First-principles data

[r²SCAN] bixbyite In2O3 in Ia-3, Hg on In's site, charge -1, on the In site with 6 O at 2.13 to 2.23 Å (remark: such values missed their lab check, which had only other elements): In 3d ΔBE (initial state, defective minus perfect crystal, 6-atom average at 3.4 Å from the defect center) = -0.41 eV, In 3d ΔBE (initial state, defective minus perfect crystal, 3-atom average at 3.8 Å from the defect center) = -0.31 eV